Simulation summary

According to r2SCAN, Cs2SrSiO4 (Pca21) has a formation energy of -2.62 eV atom⁻¹.
At the an optimally tuned hybrid (PBE-based, with a spin-orbit correction) level, ScH2Br (P21/c) shows a computed optimally tuned hybrid-functional separation between the lowest direct gap and the fundamental gap of 0.30 eV.
At the r2SCAN level, CoCuZnGa (F-43m) (spin polarization neglected) shows a theoretical density of 8.88 g/cm^3, a cohesive energy Ec of 3.26 eV atom⁻¹ and a D(EF) of 0.622 per eV per atom.
According to r2SCAN, Zr2TiN (Immm) has a theoretical density of 5.99 g/cm^3, an energy above the convex hull of competing phases of 31 meV/atom, a cohesive energy Ec of 6.25 eV atom⁻¹ and a D(EF) of 0.60 per eV per atom.
According to r2SCAN+rVV10, the (110) surface of Ag2HgI4 (P2/m) has a surface formation energy of 0.20 J/m².
According to r2SCAN, LiBe2BO4 (Pc) has a theoretical density of 2.97 g/cm^3, an energy above the convex hull of competing phases of 41 meV/atom and a cohesive energy Ec of 6.07 eV atom⁻¹.
According to r2SCAN+rVV10, In2SeS (P63mc) has a computed energy band gap of 1.03 eV.
At the r2SCAN+rVV10 level, K2NaInSb2 (Ibam) shows a magnetic moment of 0.00 μB/atom.